First-principles data

Within hybrid DFT (HSE06), Rb2Si2O5 (space group P42/nmc) is found to have a theoretical minimum direct band gap of 6.23 eV and a theoretical band gap including spin-orbit coupling of 6.23 eV.
Na3Cu7O5 (space group P-62c) was studied in r2SCAN+U, where its theoretical minimum direct band gap equals 0.74 eV.
Within hybrid DFT (HSE06), K2GeSb2 (space group Ibam, no. 72) is found to have a theoretical minimum direct band gap of 0.87 eV.
Within DFT (r2SCAN), LiMgAlF6 (space group P-31c) is found to have a theoretical minimum direct band gap of 8.94 eV.
Within hybrid DFT (HSE06), MgSi10C10 (space group P3m1) is found to have a theoretical minimum direct band gap of 3.62 eV, a mass per unit volume of 3.20 g/cm³ and an E_compound − E_competing phases of 28 meV/atom.
Sc5Pt2Au3PbSn2Bi2 (space group Imm2, no. 44) was studied in hybrid DFT (HSE06), where its theoretical minimum direct band gap equals 0.55 eV, its mass per unit volume equals 10.07 g/cm³ and its E_compound − E_competing phases equals -2 meV/atom.
Hg2In4O2S5Cl2 (space group Pm) was studied in r2SCAN+rVV10, where its theoretical minimum direct band gap equals 0.90 eV.
Sr3MoO6 (space group P1, no. 1) was studied in hybrid DFT (HSE06), where its theoretical minimum direct band gap equals 3.67 eV.
Within HSEsol, Cs2P4O11 (space group Fmm2, no. 42) is found to have a theoretical minimum direct band gap of 6.89 eV, a theoretical band gap including spin-orbit coupling of 6.89 eV, a mass per unit volume of 2.41 g/cm³ and an E_compound − E_competing phases of 31 meV/atom.
Within hybrid DFT (HSE06), LiAlGe6 (space group P-1, no. 2) is found to have a theoretical minimum direct band gap of 0.85 eV.
Ba3MgCd5As6 (space group P31m) was studied in HSE06+D3, where its theoretical minimum direct band gap equals 1.30 eV, its theoretical band gap including spin-orbit coupling equals 1.19 eV, its mass per unit volume equals 6.17 g/cm³ and its E_compound − E_competing phases equals 0 meV/atom.
NaSc5Ni4Bi4Te2 (space group P3m1, no. 156) was studied in hybrid DFT (HSE06), where its theoretical minimum direct band gap equals 0.94 eV.